{"formula": "Co4NiCu", "sg": "R3", "case": "Al substituting for Co (next to 6 Co, 3 Cu and 3 Ni), 1 in 16", "xc": "BLYP", "remark": "doubtful: it includes the strain energy of another functional's geometry", "substitutional energy [eV]": -1.12}
{"formula": "HBiSe2O6", "sg": "Cmc21", "case": "sheet, 3 layers", "xc": "r2SCAN+D3(BJ)", "remark": "doubtful", "conduction band minimum below the vacuum level [eV]": 2.39}
{"formula": "Ga2S2Te", "sg": "#109", "case": "selenium at the gallium position (Se_Ga), 1 in 12", "xc": "r2SCAN+rVV10", "M_tot per cell [Bohr magnetons]": 1, "largest single-site spin moment (m_max) [Bohr magnetons]": 0.255}
{"formula": "Ti-Nb-Cu compound TiNb2Cu12", "sg": "#87", "xc": "DFT-r2SCAN", "mean atomic volume [Å³ per atom]": 12.7}
{"formula": "Pd-Au-Hg compound Pd2Au5Hg2", "sg": "#12", "xc": "DFT-PBEsol", "formation energy per atom [eV atom⁻¹]": -0.06}
{"formula": "ytterbium gold antimonide (YbAuSb)", "sg": "#186", "case": "(10-10) surface plane, 12.1 Å film", "xc": "SCAN+rVV10", "density of states within about 0.2 eV of the Fermi energy [states/eV per atom]": 0.171}
{"formula": "ordered Sn0.3125Ge0.125Si0.5625", "sg": "#1", "xc": "vdW-DF3-opt1", "computed gap between the highest occupied and lowest unoccupied levels [eV]": 0.000}
{"formula": "Mo-Ni-Al compound Mo2NiAl9", "sg": "#1", "case": "neutral aluminum vacancy (V_Al) (site 5 of 5), 36-atom cell, from the pure elements", "xc": "DFT-PBEsol", "defect formation energy [eV]": 2.21}
{"formula": "Mo2GaC", "sg": "R3m", "case": "(11-20) surface, 9.0 Å film", "xc": "HSE12", "remark": "doubtful: it includes the strain energy of another functional's geometry", "surface energy σ [J m⁻²]": 2.53}
{"formula": "Ba-Ca-Pt-Al compound BaCaPtAl", "sg": "#160", "case": "potassium at the barium position (K_Ba), 1 in 7", "xc": "DFT-r2SCAN", "density of states within about 0.4 eV of the Fermi energy [states/eV per atom]": 0.816}
{"formula": "Cu-Rh-Co-Pd compound CuRhCo12Pd2", "sg": "#44", "xc": "DFT-PBEsol", "density ρ [g cm⁻³]": 9.998, "average nearest-neighbor distance ⟨d_NN⟩ [Å]": 2.454, "unit-cell edge length a [Å]": 5.070, "cell parameter along the b axis [Å]": 8.109, "c-axis length [Å]": 8.778, "mean bond length at the Rh site for 12-fold coordination [Å]": 2.541}
{"formula": "copper platinum antimonide (CuPtSb)", "sg": "#64", "case": "(110) surface plane, 9.8 Å film", "xc": "DFT-r2SCAN", "density of states within about 0.2 eV of the Fermi energy [states/eV per atom]": 0.416}